Q: What does r2SCAN+rVV10 shifted to the HSE06 gap give for triclinic C9H9FN2O in P-1, #2?
A: The onset of direct absorption at 1 per μm is 3.92 eV, the calculated onset above band gap is 0.06 eV, the onset of direct absorption at 10 per μm is 4.04 eV, the direct absorption at 589 nm is 0.00 per μm and the efficiency of an ideal solar cell 0.5 μm thick by direct absorption is 0.1 %.

Q: What does r²SCAN give for tetragonal Ti5VCo4 in P4/mmm, #123?
A: The states at the Fermi level is 0.70 per eV per atom.

Task: estimate the r²SCAN result for monoclinic ZrAs2O7 in C2/c, #15.
Answer: electron density of states mass 1.2 m_e, effective density of conduction states at 300 K 3.2e+19 per cm³, distance to the next conduction band 0.38 eV, hole mass 4.7 m_e, hole density of states mass 6.0 m_e and effective density of valence states at 300 K 3.7e+20 per cm³

Q: What does r²SCAN give for cubic CaCuAgIn in F-43m, #216?
A: The permittivity at 633 nm (ε1) is -18 and the permittivity at 633 nm (ε2) is 12.

Q: What does HSE give for triclinic Cr2Ti3Nb(PO4)6 in P1, #1?
A: The sizes of the largest moments within atomic spheres (Cr) is 3.25 μB and the sizes of the largest moments within atomic spheres (Ti) is 0.70 μB.

Task: estimate the r²SCAN result for tetragonal Ni3Pt4Sb in I4/mmm, #139.
Answer: electrons per atom (filled shells, Ni 3d) 8.8, band centre from the Fermi level (filled shells, Ni 3d) -1.95 eV, electrons per atom (filled shells, Pt 5d) 9.0, band centre from the Fermi level (filled shells, Pt 5d) -3.84 eV, electrons per atom (filled shells, Sb 5s) 1.6 and band centre from the Fermi level (filled shells, Sb 5s) -10.74 eV

Q: What does r2SCAN+rVV10 give for orthorhombic Rb2PdPt2S4 in Fmmm, #69?
A: The electron mass (along c) is 0.62 m_e, the electron mass (along b) is 2.0 m_e and the electron mass (along a) is 2.5 m_e.

Q: What does r2SCAN+rVV10 give for Fr2CuInCl6 in Fm-3m?
A: The electrons per atom (filled shells, Cu 3d) is 9.8, the band centre from the valence band top (filled shells, Cu 3d) is -0.70 eV, the electrons per atom (filled shells, In 5s) is 0.9, the band centre from the valence band top (filled shells, In 5s) is -7.37 eV, the electrons per atom (filled shells, In 5p) is 1.4 and the electrons per atom (filled shells, Cl 3p) is 5.6.

Task: estimate the r²SCAN result for LaIrSbO in P4/nmm.
Answer: absorption of a small sphere in water (400 to 700 nm) 13 μm²/μm³ and absorption of a small sphere in water (700 to 1350 nm) 5.5 μm²/μm³

Task: estimate the r2SCAN + spin-orbit coupling result for K3RhF6 in C2/m.
Answer: valence split off energy 0.24 eV, valence spin splitting 0.00 meV, valence spin splitting coefficient α 0.00 eV Å, conduction spin splitting 0.00 meV and conduction spin splitting coefficient α 0.00 eV Å

Q: What does HSE give for C8H16N2O12Se2V2 in P-1?
A: The calculated band gap is 3.7 eV.

Q: What does r²SCAN give for CmIr2 in Fd-3m?
A: The bulk over shear modulus is 2.44, the longitudinal sound speed is 4.09 km/s, the transverse sound speed is 2.10 km/s, the mean sound speed is 2.36 km/s, the Debye temperature is 267 K and the minimum lattice thermal conductivity is 0.67 W/(m K).

Q: What does r²SCAN give for tetragonal Co2B in I4/mcm, #140?
A: The elastic constant (C11) is 481 GPa, the elastic constant (C12) is 195 GPa, the elastic constant (C13) is 196 GPa, the elastic constant (C33) is 392 GPa, the elastic constant (C44) is 123 GPa and the elastic constant (C66) is 171 GPa.

Q: What does r²SCAN give for hexagonal CaCuAu in P-6m2, #187?
A: The quadrupole coupling size (Cu) is 26.6 MHz and the highest NQR line (Cu) is 13.3 MHz.

Task: estimate the r²SCAN result for tetragonal Li3Hg2Tl in P4/mmm, #123.
Answer: plasma frequency 7.75 eV, rms Fermi velocity 12.1 ×10⁵ m/s, resistivity times mean free path 10.2 ×10⁻¹⁶ Ω m², lowest plasma frequency 6.96 eV, highest plasma frequency 8.12 eV and resistivity times mean free path along best axis 9.36 ×10⁻¹⁶ Ω m²

Task: estimate the r2SCAN+rVV10 result for orthorhombic Cs2SrCdSb2 in Pmc2_1, #26.
Answer: electron density of states mass 0.32 m_e, effective density of conduction states at 300 K 4.5e+18 per cm³, distance to the next conduction band 0.70 eV, hole mass 0.52 m_e, hole density of states mass 0.65 m_e and effective density of valence states at 300 K 1.3e+19 per cm³